{"compound": "polar orthorhombic (Pca21) HfO2 with Te on 6.25% of the cation sites", "system": "stress-free, one quasi-random Hf30Te2O64 cell, uniform polarization reversal through the tetragonal structure", "method": "DFT-LDA", "remark": "not checked against measurements; the tetragonal structure is distorted", "polarization reversal barrier [meV per formula unit]": 94.6, "energy of the polarization-reversed state with respect to the starting state, for a fixed dopant arrangement [meV per formula unit]": 2.1, "ferroelectric polarization Ps along c, half of the total reversal 2P_s [μC cm⁻²]": 52.7}
{"compound": "polar orthorhombic (Pca21) HfO2 with Ce on 6.25% of the cation sites", "system": "(001) film at 0% biaxial strain, one quasi-random Hf30Ce2O64 cell, lowest unconstrained path found for polarization reversal in 32 formula units", "method": "HSE06 on r2SCAN+rVV10 geometries", "remark": "not checked against measurements", "polarization reversal barrier [meV per formula unit]": 41.7}
{"compound": "GaN (wurtzite), Lu content 16.7% of cation sites", "system": "(0001) film, εxx = εyy = +2%, single SQS cell (Ga40Lu8N48), lowest unconstrained switching pathway found, 48 f.u. switched", "method": "DFT-LDA", "remark": "not checked against measurements", "polarization reversal barrier [meV per formula unit]": 86.7}
{"compound": "AlN (wurtzite), In content 33.3% of cation sites", "system": "(0001) film, εxx = εyy = +1%, single SQS cell (Al32In16N48), lowest unconstrained switching pathway found, 48 f.u. switched", "method": "HSE06 on r2SCAN+rVV10 geometries", "remark": "not checked against measurements", "polarization reversal barrier [meV per formula unit]": 82.2}
{"compound": "GaN (wurtzite), Gd content 25% of cation sites", "system": "fully relaxed, one Ga36Gd12N48 SQS, lowest unconstrained polarization switching pathway found for 48 f.u.", "method": "r2SCAN meta-GGA", "remark": "not checked against measurements", "polarization reversal barrier [meV per formula unit]": 81.5}
{"compound": "polar orthorhombic (Pca21) ZrO2 with Y on 6.25% of the cation sites and compensating vacancies on 1.56% of the O sites", "system": "(111) film at +2% biaxial strain, one quasi-random Zr30Y2O63 cell, lowest unconstrained path found for polarization reversal in 32 formula units", "method": "HSE06 on r2SCAN+rVV10 geometries", "remark": "not checked against measurements", "polarization reversal barrier [meV per formula unit]": 7.8}
{"compound": "AlN (wurtzite), Gd content 16.7% of cation sites", "system": "no applied stress, one quasirandom Al40Gd8N48 supercell, single-domain homogeneous reversal by way of the h-BN-type structure", "method": "r2SCAN meta-GGA", "remark": "not checked against measurements", "polarization reversal barrier [meV per formula unit]": 274.0, "energy of the polarization-reversed state with respect to the starting state, for a fixed dopant arrangement [meV per formula unit]": 7.0}
{"compound": "Pca2₁ HfO2 with 25% Sn on the cation sites", "system": "zero external stress, single Hf24Sn8O64 SQS cell, concerted ferroelectric switching by O migration across the cation layers via Pbcm", "method": "HSE06 on r2SCAN+rVV10 geometries", "remark": "not checked against measurements", "polarization reversal barrier [meV per formula unit]": 201.4}
{"compound": "iron-doped HfO2 in the polar Pca2_1 phase, Fe on 6.25% of cation sites with compensating V_O on 1.56% of O sites", "system": "fully relaxed, one Hf30Fe2O63 SQS, lowest unconstrained polarization switching pathway found for 32 f.u.", "method": "r2SCAN meta-GGA", "remark": "not checked against measurements", "polarization reversal barrier [meV per formula unit]": 50.8}
{"compound": "silicon-doped Pca2_1 HfO2 (6.25% of cation sites) with the dopants filling neighbouring cation planes perpendicular to the polar c axis successively", "system": "Hf30Si2O64 simulation cell under stress-free conditions, homogeneous 180° switching with the roles of the ferroelectric and spacer layers reversed", "method": "DFT-LDA", "remark": "not checked against measurements; another path to the same state is lower", "polarization reversal barrier [meV per formula unit]": 83.9}
{"compound": "polar orthorhombic (Pca21) Hf0.5Zr0.5O2 with Ga on 3.12% of the cation sites and F on 1.56% of the anion sites", "system": "fully relaxed, one Zr16Hf15GaO63F SQS, lowest unconstrained polarization switching pathway found for 32 f.u.", "method": "r2SCAN+rVV10", "remark": "not checked against measurements; its saddle is one of uniform reversal", "polarization reversal barrier [meV per formula unit]": 49.2}
{"compound": "magnesium-doped HfO2 in the polar Pca2_1 phase, Mg on 3.12% of cation sites with compensating V_O on 1.56% of O sites", "system": "(111) film, -2% biaxial strain, Hf31MgO63 SQS cell, homogeneous polarization switching with polar and spacer layers interchanged", "method": "DFT-LDA", "remark": "not checked against measurements", "polarization reversal barrier [meV per formula unit]": 64.2, "energy of the polarization-reversed state with respect to the starting state, for a fixed dopant arrangement [meV per formula unit]": 29.0, "ferroelectric polarization Ps along c, half of the total reversal 2P_s [μC cm⁻²]": 57.2}
{"compound": "polar orthorhombic (Pca21) Hf0.5Zr0.5O2", "system": "(111) film at 0% biaxial strain, one quasi-random Hf16Zr16O64 cell, uniform polarization reversal with oxygen crossing the cation planes, through Pbcm", "method": "HSE06 on r2SCAN+rVV10 geometries", "remark": "not checked against measurements", "polarization reversal barrier [meV per formula unit]": 182.9}
{"compound": "wurtzite-type AlN with Sc substituting 16.7% of the cations in c-axis-oriented columns", "system": "Al40Sc8N48 cell at zero stress, most favorable ferroelectric switching path found without constraints in 48 formula units", "method": "HSE06 on r2SCAN+rVV10 geometries", "remark": "not checked against measurements", "polarization reversal barrier [meV per formula unit]": 78.7}
{"compound": "ZnO (wurtzite), Cd content 8.33% of cation sites", "system": "no applied stress, one quasirandom Zn44Cd4O48 supercell, single-domain homogeneous reversal by way of the h-BN-type structure", "method": "r2SCAN meta-GGA", "remark": "not checked against measurements", "polarization reversal barrier [meV per formula unit]": 114.9, "energy of the polarization-reversed state with respect to the starting state, for a fixed dopant arrangement [meV per formula unit]": 0.0, "ferroelectric polarization Ps along c, half of the total reversal 2P_s [μC cm⁻²]": 82.7}
{"compound": "GaN (wurtzite), Y content 8.33% of cation sites", "system": "(0001) film, εxx = εyy = -3%, single SQS cell (Ga44Y4N48), lowest unconstrained switching pathway found, 48 f.u. switched", "method": "HSE06 on r2SCAN+rVV10 geometries", "remark": "not checked against measurements", "polarization reversal barrier [meV per formula unit]": 99.6}
{"compound": "wurtzite GaN", "system": "(0001) film at -2% biaxial strain, uniform polarization reversal through the layered hexagonal structure", "method": "HSE06 on r2SCAN+rVV10 geometries", "remark": "not checked against measurements", "polarization reversal barrier [meV per formula unit]": 693.9}
{"compound": "polar orthorhombic ZrO2 (space group Pca2_1) with 3.12% of the cations replaced by In and 3.12% by Nb", "system": "zero external stress, single Zr30InNbO64 SQS cell, concerted ferroelectric switching by O migration across the cation layers via Pbcm", "method": "DFT-LDA", "remark": "not checked against measurements", "polarization reversal barrier [meV per formula unit]": 129.3, "energy of the polarization-reversed state with respect to the starting state, for a fixed dopant arrangement [meV per formula unit]": -0.1, "ferroelectric polarization Ps along c, half of the total reversal 2P_s [μC cm⁻²]": 66.3}
{"compound": "barium-doped ZrO2 in the polar Pca2_1 phase, Ba on 3.12% of cation sites with compensating V_O on 1.56% of O sites", "system": "(001) film, εxx = εyy = 0%, single SQS cell (Zr31BaO63), lowest unconstrained switching pathway found, 32 f.u. switched", "method": "DFT (PBEsol)", "remark": "not checked against measurements", "polarization reversal barrier [meV per formula unit]": 31.9}
{"compound": "ytterbium-doped Hf0.5Zr0.5O2 in the polar Pca2_1 phase, Yb on 12.5% of cation sites with compensating V_O on 3.12% of O sites", "system": "zero external stress, single Hf14Zr14Yb4O62 SQS cell, concerted ferroelectric switching by O migration across the cation layers via Pbcm", "method": "r2SCAN meta-GGA", "remark": "not checked against measurements", "polarization reversal barrier [meV per formula unit]": 177.5, "energy of the polarization-reversed state with respect to the starting state, for a fixed dopant arrangement [meV per formula unit]": 18.4, "ferroelectric polarization Ps along c, half of the total reversal 2P_s [μC cm⁻²]": 70.9}
{"compound": "polar orthorhombic (Pca21) ZrO2 with Ta on 12.5% of the cation sites and N on 6.25% of the anion sites", "system": "zero external stress, single Zr28Ta4O60N4 SQS cell, concerted ferroelectric switching by O migration across the cation layers via Pbcm", "method": "DFT (PBEsol)", "remark": "not checked against measurements", "polarization reversal barrier [meV per formula unit]": 123.7, "energy of the polarization-reversed state with respect to the starting state, for a fixed dopant arrangement [meV per formula unit]": 8.9, "ferroelectric polarization Ps along c, half of the total reversal 2P_s [μC cm⁻²]": 65.4}
{"compound": "Pca2₁ HfO2 with 3.12% Te on the cation sites", "system": "zero external stress, single Hf31TeO64 SQS cell, concerted ferroelectric switching by O migration across the cation layers via Pbcm", "method": "r2SCAN+rVV10", "remark": "not checked against measurements", "polarization reversal barrier [meV per formula unit]": 172.8, "energy of the polarization-reversed state with respect to the starting state, for a fixed dopant arrangement [meV per formula unit]": 0.0, "ferroelectric polarization Ps along c, half of the total reversal 2P_s [μC cm⁻²]": 69.8}
{"compound": "GaN (wurtzite), Gd content 16.7% of cation sites", "system": "(0001) film, εxx = εyy = +1%, single SQS cell (Ga40Gd8N48), lowest unconstrained switching pathway found, 48 f.u. switched", "method": "r2SCAN meta-GGA", "remark": "not checked against measurements", "polarization reversal barrier [meV per formula unit]": 81.5}
{"compound": "polar orthorhombic (Pca21) HfO2 with Al on 12.5% of the cation sites and compensating vacancies on 3.12% of the O sites, with the dopants filling adjacent cation planes in turn, normal to the polar phase's a axis", "system": "stress-free, Hf28Al4O62 cell, uniform polarization reversal with oxygen crossing the cation planes, through Pbcm", "method": "HSE06 on r2SCAN+rVV10 geometries", "remark": "not checked against measurements", "polarization reversal barrier [meV per formula unit]": 220.0}
{"compound": "yttrium-doped Hf0.5Zr0.5O2 in the polar Pca2_1 phase, Y on 6.25% of cation sites with compensating V_O on 1.56% of O sites", "system": "(111) film, εxx = εyy = -2%, single SQS cell (Hf15Zr15Y2O63), lowest unconstrained switching pathway found, 32 f.u. switched", "method": "DFT (PBEsol)", "remark": "not checked against measurements", "polarization reversal barrier [meV per formula unit]": 31.0}
{"compound": "indium-doped HfO2 in the polar Pca2_1 phase, In on 6.25% of cation sites with compensating V_O on 1.56% of O sites", "system": "zero external stress, single Hf30In2O63 SQS cell, concerted ferroelectric switching by O migration across the cation layers via Pbcm", "method": "r2SCAN meta-GGA", "remark": "not checked against measurements", "polarization reversal barrier [meV per formula unit]": 190.2, "energy of the polarization-reversed state with respect to the starting state, for a fixed dopant arrangement [meV per formula unit]": 11.7, "ferroelectric polarization Ps along c, half of the total reversal 2P_s [μC cm⁻²]": 69.3}
{"compound": "Mg-Si co-doped wurtzite GaN with 16.7% Mg and 16.7% Si on the cation sites", "system": "no applied stress, one quasirandom Ga32Mg8Si8N48 supercell, single-domain homogeneous reversal by way of the h-BN-type structure", "method": "r2SCAN+rVV10", "remark": "not checked against measurements", "polarization reversal barrier [meV per formula unit]": 424.6, "energy of the polarization-reversed state with respect to the starting state, for a fixed dopant arrangement [meV per formula unit]": 3.1, "ferroelectric polarization Ps along c, half of the total reversal 2P_s [μC cm⁻²]": 134.5}
{"compound": "wurtzite GaN with Sr on 12.5% of the cation sites and Ti on 12.5% of the cation sites", "system": "stress-free, one quasi-random Ga36Sr6Ti6N48 cell, lowest unconstrained path found for polarization reversal in 48 formula units", "method": "DFT-LDA", "remark": "not checked against measurements", "polarization reversal barrier [meV per formula unit]": 78.4}
{"compound": "polar orthorhombic (Pca21) ZrO2", "system": "(111) film at +1% biaxial strain, uniform polarization reversal through the tetragonal structure", "method": "r2SCAN+rVV10", "remark": "not checked against measurements", "polarization reversal barrier [meV per formula unit]": 38.5, "ferroelectric polarization Ps along c, half of the total reversal 2P_s [μC cm⁻²]": 51.0, "out-of-plane component of the spontaneous polarization (Ps) [μC cm⁻²]": 29.4}
{"compound": "calcium-doped Hf0.5Zr0.5O2 in the polar Pca2_1 phase, Ca on 3.12% of cation sites with compensating V_O on 1.56% of O sites", "system": "fully relaxed at zero stress, one Zr16Hf15CaO63 special quasirandom structure, uniform switching path that exchanges the polar and spacer layers", "method": "r2SCAN meta-GGA", "remark": "not checked against measurements; another path to the same state is lower", "polarization reversal barrier [meV per formula unit]": 78.1}
{"compound": "wurtzite Al0.75Sc0.25N with Gd on 4.17% of the cation sites", "system": "stress-free, one quasi-random Al34Sc12Gd2N48 cell, uniform polarization reversal through the layered hexagonal structure", "method": "DFT-LDA", "remark": "not checked against measurements", "polarization reversal barrier [meV per formula unit]": 98.4, "energy of the polarization-reversed state with respect to the starting state, for a fixed dopant arrangement [meV per formula unit]": 8.3}
{"compound": "Gd,Sc-codoped polar orthorhombic (Pca2_1) HfO2 with Gd on 3.12% and Sc on 3.12% of the cation sites and compensating vacancies on 1.56% of the O sites", "system": "zero external stress, single Hf30GdScO63 SQS cell, concerted ferroelectric switching by O migration across the cation layers via Pbcm", "method": "r2SCAN+rVV10", "remark": "not checked against measurements", "polarization reversal barrier [meV per formula unit]": 164.8, "energy of the polarization-reversed state with respect to the starting state, for a fixed dopant arrangement [meV per formula unit]": 3.5, "ferroelectric polarization Ps along c, half of the total reversal 2P_s [μC cm⁻²]": 67.2}